Calculated properties

| Compound | Space group | Method | Result |
|---|---|---|---|
| CsTaMoO6 | Imma | r2SCAN meta-GGA | cesium 5p occupation number per atom 6.0; occupied Cs 5p band center relative to the valence band maximum -6.20 eV; tantalum 5d occupation number per atom 2.3; occupied Ta 5d band center relative to the valence band maximum -3.31 eV; molybdenum 4d occupation number per atom 3.3; occupied Mo 4d band center relative to the valence band maximum -4.11 eV |
| Mg2IrAu | Fm-3m | r2SCAN meta-GGA | iridium 5d occupation number per atom 8.7; Ir 5d-band center vs. EF (occupied states) -2.14 eV; gold 5d occupation number per atom 9.8; Au 5d-band center vs. EF (occupied states) -5.34 eV |
| Bi2SbTe | R-3m | r2SCAN+rVV10 | bismuth 6s occupation number per atom 1.9; Bi 6s-band center vs. EF (occupied states) -11.20 eV; bismuth 6p occupation number per atom 2.9; Bi 6p-band center vs. EF (occupied states) -3.37 eV; antimony 5s occupation number per atom 1.7; Sb 5s-band center vs. EF (occupied states) -9.38 eV |
| Mn2VF6 | P42/mnm | r2SCAN+U | manganese 3d occupation number per atom 5.1; occupied Mn 3d band center relative to the valence band maximum -3.72 eV; vanadium 3d occupation number per atom 3.4; occupied V 3d band center relative to the valence band maximum -0.68 eV; fluorine 2p occupation number per atom 5.7; occupied F 2p band center relative to the valence band maximum -6.50 eV |
| C2H4N8O2Rb2 | P21/c | r2SCAN+rVV10 | nitrogen 2p occupation number per atom 3.4; occupied N 2p band center relative to the valence band maximum -3.59 eV; hydrogen 1s occupation number per atom 0.4; occupied H 1s band center relative to the valence band maximum -6.43 eV |
| LaSeF | P63/mmc | r2SCAN+rVV10 | fluorine 2p occupation number per atom 5.5; occupied F 2p band center relative to the valence band maximum -4.33 eV |
| COSCl2 | P21/c | r2SCAN+rVV10 | carbon 2p occupation number per atom 1.8; occupied C 2p band center relative to the valence band maximum -5.78 eV; oxygen 2p occupation number per atom 4.5; occupied O 2p band center relative to the valence band maximum -4.05 eV; sulfur 3p occupation number per atom 3.5; occupied S 3p band center relative to the valence band maximum -3.03 eV |
| Ni2HfGe | Cmcm | r2SCAN meta-GGA | germanium 4p occupation number per atom 3.2; Ge 4p-band center vs. EF (occupied states) -4.09 eV |
| NbVCrRu | P4mm | r2SCAN meta-GGA | niobium 4d occupation number per atom 4.2; Nb 4d-band center vs. EF (occupied states) -2.91 eV; vanadium 3d occupation number per atom 3.8; V 3d-band center vs. EF (occupied states) -2.28 eV; chromium 3d occupation number per atom 5.2; Cr 3d-band center vs. EF (occupied states) -1.90 eV |
| C14 FeBe2 | - | r2SCAN meta-GGA | iron 3d occupation number per atom 6.7; Fe 3d-band center vs. EF (occupied states) -2.52 eV |
| Rb2NaUBr6 | P21/c | r2SCAN+U | rubidium 4p occupation number per atom 6.0; occupied Rb 4p band center relative to the valence band maximum -11.37 eV; uranium 6d occupation number per atom 1.7; uranium 5f occupation number per atom 3.2; occupied U 5f band center relative to the valence band maximum -0.10 eV; bromine 4p occupation number per atom 5.5 |
| WO2I2 | P4/mmm | r2SCAN+rVV10 | tungsten 5d occupation number per atom 3.5; W 5d-band center vs. EF (occupied states) -4.92 eV; oxygen 2p occupation number per atom 4.8; O 2p-band center vs. EF (occupied states) -4.91 eV; iodine 5p occupation number per atom 5.1; I 5p-band center vs. EF (occupied states) -2.11 eV |
| Y3CBi | Cmcm | r2SCAN meta-GGA | yttrium 4d occupation number per atom 2.0; carbon 2p occupation number per atom 3.4; C 2p-band center vs. EF (occupied states) -2.05 eV; bismuth 6s occupation number per atom 1.6; Bi 6s-band center vs. EF (occupied states) -11.27 eV; bismuth 6p occupation number per atom 3.8 |
| Sr2CuO4 | I4/mmm | r2SCAN meta-GGA | copper 3d occupation number per atom 8.8; Cu 3d-band center vs. EF (occupied states) -3.85 eV; oxygen 2p occupation number per atom 5.1; O 2p-band center vs. EF (occupied states) -1.83 eV |
| RbBiP4O12 | C2/c | r2SCAN meta-GGA | rubidium 4p occupation number per atom 6.0; occupied Rb 4p band center relative to the valence band maximum -8.22 eV; bismuth 6s occupation number per atom 1.9; occupied Bi 6s band center relative to the valence band maximum -7.32 eV; bismuth 6p occupation number per atom 1.1; occupied Bi 6p band center relative to the valence band maximum -4.87 eV |
| Ta2Cr4Zn3N3 | C2/c | r2SCAN meta-GGA | tantalum 5d occupation number per atom 3.9; Ta 5d-band center vs. EF (occupied states) -3.10 eV; chromium 3d occupation number per atom 4.9; Cr 3d-band center vs. EF (occupied states) -2.92 eV; zinc 3d occupation number per atom 9.9; Zn 3d-band center vs. EF (occupied states) -7.72 eV |
| ScNbC | Pmmn | r2SCAN meta-GGA | scandium 3d occupation number per atom 1.8; Sc 3d-band center vs. EF (occupied states) -1.62 eV; niobium 4d occupation number per atom 4.0; Nb 4d-band center vs. EF (occupied states) -2.78 eV; carbon 2p occupation number per atom 3.3; C 2p-band center vs. EF (occupied states) -3.66 eV |
| TiInBi | Fddd | r2SCAN meta-GGA | titanium 3d occupation number per atom 3.0; Ti 3d-band center vs. EF (occupied states) -1.35 eV; indium 5s occupation number per atom 1.3; In 5s-band center vs. EF (occupied states) -5.19 eV; indium 5p occupation number per atom 2.0; In 5p-band center vs. EF (occupied states) -2.73 eV |
| Ni9AlAs2 | P4/mmm | r2SCAN meta-GGA | arsenic 4p occupation number per atom 3.7; As 4p-band center vs. EF (occupied states) -5.99 eV |
| La4AgGa3 | P4/mmm | r2SCAN meta-GGA | lanthanum 5d occupation number per atom 2.1; La 5d-band center vs. EF (occupied states) -1.85 eV; lanthanum 4f occupation number per atom 0.2; La 4f-band center vs. EF (occupied states) -1.07 eV; silver 4d occupation number per atom 9.8; Ag 4d-band center vs. EF (occupied states) -4.95 eV |
| C12H19N5O2 | P-1 | r2SCAN+rVV10 | nitrogen 2p occupation number per atom 3.2; occupied N 2p band center relative to the valence band maximum -5.01 eV |
| BaZnTi2O6 | C2/c | r2SCAN meta-GGA | barium 5p occupation number per atom 5.9; occupied Ba 5p band center relative to the valence band maximum -10.25 eV; zinc 3d occupation number per atom 9.9; occupied Zn 3d band center relative to the valence band maximum -4.22 eV; titanium 3d occupation number per atom 2.0; occupied Ti 3d band center relative to the valence band maximum -2.74 eV |
| MnScSn2Te5 | Cmc21 | r2SCAN+rVV10 | tin 5p occupation number per atom 2.0; tellurium 5s occupation number per atom 1.8; Te 5s-band center vs. EF (occupied states) -10.86 eV; tellurium 5p occupation number per atom 4.5; Te 5p-band center vs. EF (occupied states) -2.26 eV |
| K3NaNp2S6 | C2/m | r2SCAN+rVV10 | potassium 3p occupation number per atom 6.0; occupied K 3p band center relative to the valence band maximum -13.17 eV; neptunium 6d occupation number per atom 2.3; neptunium 5f occupation number per atom 3.9; occupied Np 5f band center relative to the valence band maximum -0.69 eV; sulfur 3p occupation number per atom 4.8 |
| C18H32MnN2O8P2 | P-1 | r2SCAN+rVV10 | nitrogen 2p occupation number per atom 3.2; occupied N 2p band center relative to the valence band maximum -5.54 eV; hydrogen 1s occupation number per atom 0.6; occupied H 1s band center relative to the valence band maximum -6.63 eV; manganese 3d occupation number per atom 5.2; occupied Mn 3d band center relative to the valence band maximum -1.81 eV |
| 1T-NbS2 | - | r2SCAN+rVV10 | niobium 4d occupation number per atom 4.0; sulfur 3p occupation number per atom 4.4; S 3p-band center vs. EF (occupied states) -3.75 eV |
| LiPb2B5O10 | P21/m | r2SCAN meta-GGA | lead 6s occupation number per atom 1.9; occupied Pb 6s band center relative to the valence band maximum -5.38 eV; lead 6p occupation number per atom 0.8; occupied Pb 6p band center relative to the valence band maximum -2.89 eV; boron 2p occupation number per atom 1.1; occupied B 2p band center relative to the valence band maximum -5.46 eV |
| Ag2CrTe4 | Imma | r2SCAN+rVV10 | tellurium 5p occupation number per atom 4.4; Te 5p-band center vs. EF (occupied states) -2.79 eV |
| BaRh2GaP | I4mm | r2SCAN meta-GGA | barium 5p occupation number per atom 5.9; Ba 5p-band center vs. EF (occupied states) -13.89 eV; rhodium 4d occupation number per atom 8.4; Rh 4d-band center vs. EF (occupied states) -3.06 eV; gallium 4s occupation number per atom 1.4; Ga 4s-band center vs. EF (occupied states) -6.41 eV |
| Na2UI6 | R-3 | r2SCAN+rVV10 | uranium 6d occupation number per atom 2.3; uranium 5f occupation number per atom 2.9; occupied U 5f band center relative to the valence band maximum -0.56 eV; iodine 5p occupation number per atom 5.3; occupied I 5p band center relative to the valence band maximum -1.81 eV |
| RaPrCuS3 | Cmcm | r2SCAN+rVV10 | praseodymium 5d occupation number per atom 2.0; copper 3d occupation number per atom 9.7; occupied Cu 3d band center relative to the valence band maximum -1.58 eV; sulfur 3p occupation number per atom 5.0; occupied S 3p band center relative to the valence band maximum -2.54 eV |
| Cs3Tl2NpSe6 | C2/m | r2SCAN+rVV10 | neptunium 5f occupation number per atom 3.9; Np 5f-band center vs. EF (occupied states) -1.24 eV; selenium 4p occupation number per atom 4.7; Se 4p-band center vs. EF (occupied states) -2.08 eV |